Computed values

AlGaPAs (space group R3m) was studied in PET-OMat-S (machine-learned potential) (remark: doubtful: the cell and its end members may not have kept one structure), where its ΔE_mix vs. R3m Al₂PAs and R3m Ga₂PAs equals 8.764 meV/atom.